Simulation summary

Task: estimate the ωB97M-V/SMD//B3LYP-D4 result for the reaction in which peracetic acid oxidizes the Ge–Sn bond of the GeSn model cluster GeH3–SnH3 in water (+3 explicit H2O, 1 M etchant, 1-step oxidation) (remark: this method missed its lab check; B3LYP-D4 and ωB97M-V disagree, so the saddle may be misplaced; probably too high, as this functional overestimates saddles with a long O-O bond).
Answer: gas-phase electronic contribution to ΔG‡ at 25 °C 107.7 kJ mol⁻¹, implicit-solvent correction to the activation free energy at 25 °C -13.7 kJ mol⁻¹, ZPE part of the Gibbs barrier (25 °C) -1.4 kJ mol⁻¹, thermal enthalpy component of the free energy barrier at 25 °C 3.6 kJ mol⁻¹ and entropic component of the activation free energy (−TΔS, 25 °C) 42.8 kJ mol⁻¹

Q: What does ωB97M-V/SMD//B3LYP-D4 give for HCl-mediated Hf–O bond scission in the HfO2 model cluster Hf(OH)2F-OHf(OH)3 in water (with 3 extra waters treated explicitly, 1 mol L⁻¹ preassembled etchant, metal first coordinates the incoming group) (remark: this method missed its lab check; the metal has fewer neighbors than in many solids, so may react far more easily than its film; the metal may hold too few waters; ωB97M-V's barriers on metals are below measured ones; forms with a further bridge, which can be much lower, were left out)?
A: The gas-phase electronic contribution to ΔG‡ at 25 °C is 78.2 kJ mol⁻¹, the implicit-solvent correction to the activation free energy at 25 °C is -16.1 kJ mol⁻¹, the ZPE part of the Gibbs barrier (25 °C) is -3.9 kJ mol⁻¹, the thermal enthalpy component of the free energy barrier at 25 °C is -0.6 kJ mol⁻¹ and the entropic component of the activation free energy (−TΔS, 25 °C) is -0.2 kJ mol⁻¹.

Q: What does ωB97M-V/SMD//B3LYP-D4 give for the aqueous oxidation of the Ge-Ge bond of GeH2(GeH3)-GeH3 (a cluster model of germanium) by H2O2 with NH3 (3 extra explicit H2O, preassociated etchant at 1 mol/L, concerted oxidation) (remark: this method missed its lab check; probably too high, as this functional overestimates saddles with a long O-O bond; ωB97M-V's barriers for Ge and SiGe are far above those from measured etch rates)?
A: The gas-phase electronic contribution to ΔG‡ at 25 °C is 89.9 kJ mol⁻¹, the implicit-solvent correction to the activation free energy at 25 °C is -1.3 kJ mol⁻¹, the ZPE part of the Gibbs barrier (25 °C) is 4.6 kJ mol⁻¹, the thermal enthalpy component of the free energy barrier at 25 °C is 0.5 kJ mol⁻¹ and the entropic component of the activation free energy (−TΔS, 25 °C) is 54.4 kJ mol⁻¹.

Q: What does ωB97M-V/SMD//B3LYP-D4 give for the aqueous cleavage of the Si-C bond of Si(CH3)3-CH3 (a cluster model of a low-k organosilicate) by HF (3 further explicit waters, etchant at 1 mol/L, direct path with no adduct) (remark: this method missed its lab check)?
A: The gas-phase electronic contribution to ΔG‡ at 25 °C is 197.9 kJ mol⁻¹, the implicit-solvent correction to the activation free energy at 25 °C is -78.4 kJ mol⁻¹, the ZPE part of the Gibbs barrier (25 °C) is -3.3 kJ mol⁻¹, the thermal enthalpy component of the free energy barrier at 25 °C is 3.4 kJ mol⁻¹ and the entropic component of the activation free energy (−TΔS, 25 °C) is 41.5 kJ mol⁻¹.

Task: estimate the ωB97M-V/SMD//B3LYP-D4 result for hydrolytic Hf–N bond scission by H2O in aqueous solution (oxidised hafnium nitride surface modelled as a Hf(OH)3-NH2 cluster) (pure-water hydrolysis, 3 explicit water molecules added) (remark: this method missed its lab check; the metal has fewer neighbors than in many solids, so may react far more easily than its film; the metal may hold too few waters; ωB97M-V's barriers on metals are below measured ones).
Answer: gas-phase electronic contribution to ΔG‡ at 25 °C 22.5 kJ mol⁻¹, implicit-solvent correction to the activation free energy at 25 °C 29.6 kJ mol⁻¹, ZPE part of the Gibbs barrier (25 °C) 1.7 kJ mol⁻¹, thermal enthalpy component of the free energy barrier at 25 °C -2.8 kJ mol⁻¹ and entropic component of the activation free energy (−TΔS, 25 °C) 4.6 kJ mol⁻¹

Task: estimate the ωB97M-V/SMD//B3LYP-D4 result for acid hydrolysis of the Ga–O bond in the Ga2O3 cluster model Ga(OH)2(H2O)-OGa(OH)2(H2O) by aqueous H3O⁺ (hydrolytic pathway, 1 M etchant, 3 added explicit waters) (remark: this method missed its lab check; the metal has fewer neighbors than in many solids, so may react far more easily than its film; the metal may hold too few waters; ωB97M-V's barriers on metals are below measured ones; forms with a further bridge, which can be much lower, were left out).
Answer: gas-phase electronic contribution to ΔG‡ at 25 °C 46.0 kJ mol⁻¹, implicit-solvent correction to the activation free energy at 25 °C -1.7 kJ mol⁻¹, ZPE part of the Gibbs barrier (25 °C) -7.0 kJ mol⁻¹, thermal enthalpy component of the free energy barrier at 25 °C -0.8 kJ mol⁻¹ and entropic component of the activation free energy (−TΔS, 25 °C) 0.1 kJ mol⁻¹

Q: What does ωB97M-V/SMD//B3LYP-D4 give for the aqueous cleavage of the Si-H bond of Si(OSiH3)(SiH3)(OH)-H (a cluster model of silicon with oxygen) by HF (3 further explicit waters, etchant at 1 mol/L, associative path) (remark: this method missed its lab check)?
A: The gas-phase electronic contribution to ΔG‡ at 25 °C is 20.4 kJ mol⁻¹, the implicit-solvent correction to the activation free energy at 25 °C is 0.7 kJ mol⁻¹, the ZPE part of the Gibbs barrier (25 °C) is -1.3 kJ mol⁻¹, the thermal enthalpy component of the free energy barrier at 25 °C is 0.1 kJ mol⁻¹ and the entropic component of the activation free energy (−TΔS, 25 °C) is 49.6 kJ mol⁻¹.

Task: estimate the ωB97M-V/SMD//B3LYP-D4 result for the aqueous cleavage of the B-O bond of [B(OH)F2-OSiH3]⁻ (a cluster model of borosilicate glass) by acid hydrolysis with H3O⁺ (with 3 extra water molecules treated explicitly, 1 mol L⁻¹ etchant, via a dissociative pathway) (remark: this method missed its lab check; rough, as its top isn't a saddle).
Answer: gas-phase electronic contribution to ΔG‡ at 25 °C -464.1 kJ mol⁻¹, implicit-solvent correction to the activation free energy at 25 °C 459.8 kJ mol⁻¹, ZPE part of the Gibbs barrier (25 °C) 7.0 kJ mol⁻¹, thermal enthalpy component of the free energy barrier at 25 °C -0.3 kJ mol⁻¹ and entropic component of the activation free energy (−TΔS, 25 °C) 52.1 kJ mol⁻¹

Q: What does ωB97M-V/SMD//B3LYP-D4 give for the aqueous oxidation of the Ge-Ge bond of GeF3-GeH3 (a cluster model of germanium) by peracetic acid (3 further explicit waters, etchant at 1 mol/L, multistep oxidation) (remark: this method missed its lab check; B3LYP-D4 and ωB97M-V disagree, so the saddle may be misplaced; ωB97M-V's barriers for Ge and SiGe are far above those from measured etch rates)?
A: The gas-phase electronic contribution to ΔG‡ at 25 °C is 127.6 kJ mol⁻¹, the implicit-solvent correction to the activation free energy at 25 °C is -100.2 kJ mol⁻¹, the ZPE part of the Gibbs barrier (25 °C) is 1.4 kJ mol⁻¹, the thermal enthalpy component of the free energy barrier at 25 °C is 4.0 kJ mol⁻¹ and the entropic component of the activation free energy (−TΔS, 25 °C) is 45.1 kJ mol⁻¹.

Q: What does ωB97M-V/SMD//B3LYP-D4 give for the Si-Si bond-breaking attack of OH⁻(aq) on the Si(OH)3-SiH2OH cluster model of silicon (3 added explicit waters, c(etchant) = 1 mol/L, along the associative path) (remark: this method missed its lab check)?
A: The gas-phase electronic contribution to ΔG‡ at 25 °C is 35.8 kJ mol⁻¹, the implicit-solvent correction to the activation free energy at 25 °C is 9.5 kJ mol⁻¹, the ZPE part of the Gibbs barrier (25 °C) is -3.4 kJ mol⁻¹, the thermal enthalpy component of the free energy barrier at 25 °C is -2.1 kJ mol⁻¹ and the entropic component of the activation free energy (−TΔS, 25 °C) is 5.4 kJ mol⁻¹.

Task: estimate the ωB97M-V/SMD//B3LYP-D4 result for the aqueous cleavage of the Ge-N bond of Ge(OH)3-NHGeH3 (a cluster model of germanium oxynitride) by HF with H3O⁺ (3 additional explicit water molecules, 1 M preassociated etchant, associative pathway) (remark: this method missed its lab check).
Answer: gas-phase electronic contribution to ΔG‡ at 25 °C 101.7 kJ mol⁻¹, implicit-solvent correction to the activation free energy at 25 °C -39.2 kJ mol⁻¹, ZPE part of the Gibbs barrier (25 °C) -6.4 kJ mol⁻¹, thermal enthalpy component of the free energy barrier at 25 °C 0.5 kJ mol⁻¹ and entropic component of the activation free energy (−TΔS, 25 °C) -0.3 kJ mol⁻¹

Task: estimate the ωB97M-V/SMD//B3LYP-D4 result for hydrolytic Si–Si scission of SiH(GeH3)2-SiH3, a cluster model for SiGe, in water (microsolvated by 3 additional waters, in pure water, direct adduct-free channel) (remark: this method missed its lab check).
Answer: gas-phase electronic contribution to ΔG‡ at 25 °C 178.4 kJ mol⁻¹, implicit-solvent correction to the activation free energy at 25 °C -71.2 kJ mol⁻¹, ZPE part of the Gibbs barrier (25 °C) -1.2 kJ mol⁻¹, thermal enthalpy component of the free energy barrier at 25 °C 0.9 kJ mol⁻¹ and entropic component of the activation free energy (−TΔS, 25 °C) 41.4 kJ mol⁻¹

Q: What does ωB97M-V/SMD//B3LYP-D4 give for Si–N bond cleavage by aqueous OH⁻ in the silicon nitride cluster model Si(NHSiH3)F2-NHSiH3 (3 added explicit waters, c(etchant) = 1 mol/L, along the associative path) (remark: this method missed its lab check; ωB97M-V's Si-N barriers are far below those from measured etch rates)?
A: The gas-phase electronic contribution to ΔG‡ at 25 °C is 88.0 kJ mol⁻¹, the implicit-solvent correction to the activation free energy at 25 °C is -21.0 kJ mol⁻¹, the ZPE part of the Gibbs barrier (25 °C) is -12.7 kJ mol⁻¹, the thermal enthalpy component of the free energy barrier at 25 °C is -1.6 kJ mol⁻¹ and the entropic component of the activation free energy (−TΔS, 25 °C) is 2.3 kJ mol⁻¹.

Q: What does ωB97M-V/SMD//B3LYP-D4 give for NH4⁺-assisted Si–O cleavage by aqueous HF2⁻ in the Si(OH)3-OSiH3 model of SiO2 (3 additional explicit water molecules, 1 M preassociated etchant, associative pathway) (remark: this method missed its lab check)?
A: The gas-phase electronic contribution to ΔG‡ at 25 °C is -23.9 kJ mol⁻¹, the implicit-solvent correction to the activation free energy at 25 °C is 2.9 kJ mol⁻¹, the ZPE part of the Gibbs barrier (25 °C) is 14.1 kJ mol⁻¹, the thermal enthalpy component of the free energy barrier at 25 °C is -3.7 kJ mol⁻¹ and the entropic component of the activation free energy (−TΔS, 25 °C) is 60.5 kJ mol⁻¹.

Q: What does ωB97M-V/SMD//B3LYP-D4 give for the aqueous cleavage of the Si-C bond of Si(OH)3-CH2SiH3 (a cluster model of SiC or SiCO) by acid hydrolysis with H3O⁺ (2 further explicit waters, etchant at 1 mol/L, dissociative path) (remark: this method missed its lab check; probably too high, as the hydronium must stay beside the bond)?
A: The gas-phase electronic contribution to ΔG‡ at 25 °C is 39.9 kJ mol⁻¹, the implicit-solvent correction to the activation free energy at 25 °C is 58.5 kJ mol⁻¹, the ZPE part of the Gibbs barrier (25 °C) is 0.8 kJ mol⁻¹, the thermal enthalpy component of the free energy barrier at 25 °C is -1.4 kJ mol⁻¹ and the entropic component of the activation free energy (−TΔS, 25 °C) is 52.7 kJ mol⁻¹.

Task: estimate the ωB97M-V/SMD//B3LYP-D4 result for aqueous silicon–hydrogen bond oxidation in the Si(GeH3)(SiH3)(OH)–H cluster model of SiGe with H2O2 as the oxidant (1 M etchant, +3 explicit H2O, multi-step oxidation) (remark: this method missed its lab check).
Answer: gas-phase electronic contribution to ΔG‡ at 25 °C 18.8 kJ mol⁻¹, implicit-solvent correction to the activation free energy at 25 °C 49.0 kJ mol⁻¹, ZPE part of the Gibbs barrier (25 °C) 1.0 kJ mol⁻¹, thermal enthalpy component of the free energy barrier at 25 °C -4.3 kJ mol⁻¹ and entropic component of the activation free energy (−TΔS, 25 °C) 62.2 kJ mol⁻¹